First-principles data

DFT-PBEsol predicts that ordered ZnS0.5Te0.5 [P-4m2] (-1.6% uniaxial strain along [001]) has a V/N of 23.2 Å^3/atom.
DFT (LDA) predicts that In3Al3P5N [P3m1] has a V/N of 20.6 Å^3/atom.
PET-MAD-S 1.6 (machine-learned potential) gives ZnHgS2 [I-42d] a V/N of 22.6 Å^3/atom.
DFT-PBEsol gives Li3GaP2O8 [C2/m] a V/N of 9.5 Å^3/atom.